Computed values

4H-silicon carbide in #186, C-site Cl next to a missing Si atom, 4H polytype, charge +1, spin 1, on the hexagonal site of Si and the quasi-cubic site of C, about Cs symmetry, nucleus: Si with 4 C at 1.82 to 1.91 Å, 4.52 Å from the atom with the most spin by PBEsol on HSE06 geometries (remark: the isotropic part lacks core polarization) -> ²⁹Si isotropic hf coupling (Axx + Ayy + Azz)/3 7.85 MHz, silicon-29 dipolar hyperfine coupling constant (A∥ − A_iso)/2 -0.76 MHz